Simulation summary

compound  symmetry  method  result
orthorhombic NbTi₁₇Ba₅CsSb₂₄  Fmm2  r²SCAN+rVV10  mean specific surface energy of the Wulff polyhedron 0.46 J m-2; largest {hkl} Wulff area fraction 72 %; equilibrium morphology flatness 4.59; elongation of the equilibrium crystal shape 1.09; sphericity of the equilibrium crystal shape 0.62; energy of formation of a 5 nm nanocrystal -0.606 eV/atom
orthorhombic Zr₄Ge₃Si₅  Amm2  r²SCAN  mean specific surface energy of the Wulff polyhedron 1.45 J m-2; largest {hkl} Wulff area fraction 27 %; equilibrium morphology flatness 1.04; elongation of the equilibrium crystal shape 1.09; sphericity of the equilibrium crystal shape 0.94; energy of formation of a 5 nm nanocrystal -0.432 eV/atom
orthorhombic FeOF  Cmmm  r²SCAN+U  mean specific surface energy of the Wulff polyhedron 0.65 J m-2; largest {hkl} Wulff area fraction 50 %; equilibrium morphology flatness 2.02; elongation of the equilibrium crystal shape 1.38; sphericity of the equilibrium crystal shape 0.80; energy of formation of a 5 nm nanocrystal -1.982 eV/atom
tetragonal GaTi₄Zr₂CsSi₉Te₂  P4̄m2  r²SCAN+rVV10  mean specific surface energy of the Wulff polyhedron 0.62 J m-2; largest {hkl} Wulff area fraction 72 %; equilibrium morphology flatness 4.9; elongation of the equilibrium crystal shape 1; sphericity of the equilibrium crystal shape 0.61; energy of formation of a 5 nm nanocrystal -0.575 eV/atom
monoclinic InSc₈Se₆S₆  C2/m  r²SCAN  mean specific surface energy of the Wulff polyhedron 0.20 J m-2; largest {hkl} Wulff area fraction 75 %; equilibrium morphology flatness 6.18; elongation of the equilibrium crystal shape 1; energy of formation of a 5 nm nanocrystal -1.879 eV/atom
orthorhombic CsCuSnSe₃ (cesium copper tin selenide)  Cmcm  r²SCAN+rVV10  mean specific surface energy of the Wulff polyhedron 0.36 J m-2; equilibrium morphology flatness 1.1; elongation of the equilibrium crystal shape 1.08; sphericity of the equilibrium crystal shape 0.94; energy of formation of a 5 nm nanocrystal -0.592 eV/atom
sinoite (Si₂ON₂)  -  r²SCAN  mean specific surface energy of the Wulff polyhedron 2.30 J m-2
monoclinic MoP₂ (molybdenum phosphide)  Pm  r²SCAN  mean specific surface energy of the Wulff polyhedron 0.77 J m-2; largest {hkl} Wulff area fraction 63 %; equilibrium morphology flatness 3.65; elongation of the equilibrium crystal shape 1.07; sphericity of the equilibrium crystal shape 0.70; energy of formation of a 5 nm nanocrystal -0.251 eV/atom
B8 BaO  -  r²SCAN  mean specific surface energy of the Wulff polyhedron 0.68 J m-2; largest {hkl} Wulff area fraction 42 %; equilibrium morphology flatness 1; elongation of the equilibrium crystal shape 1.01; sphericity of the equilibrium crystal shape 0.96; energy of formation of a 5 nm nanocrystal -2.636 eV/atom
orthorhombic CsSr₄N₈ (cesium strontium nitride)  Fmmm  r²SCAN+rVV10  mean specific surface energy of the Wulff polyhedron 0.34 J m-2; largest {hkl} Wulff area fraction 53 %; equilibrium morphology flatness 1.97; elongation of the equilibrium crystal shape 1.4; energy of formation of a 5 nm nanocrystal -0.560 eV/atom
orthorhombic Sr₂PN₃  Cmce  r²SCAN+rVV10  mean specific surface energy of the Wulff polyhedron 1.07 J m-2; largest {hkl} Wulff area fraction 37 %; equilibrium morphology flatness 1.19; elongation of the equilibrium crystal shape 1.1; sphericity of the equilibrium crystal shape 0.87; energy of formation of a 5 nm nanocrystal -1.147 eV/atom
Cs5Na4Te4  I4/mmm  r²SCAN+rVV10  mean specific surface energy of the Wulff polyhedron 0.21 J m-2; largest {hkl} Wulff area fraction 52 %; equilibrium morphology flatness 2.61; elongation of the equilibrium crystal shape 1; sphericity of the equilibrium crystal shape 0.80; energy of formation of a 5 nm nanocrystal -1.043 eV/atom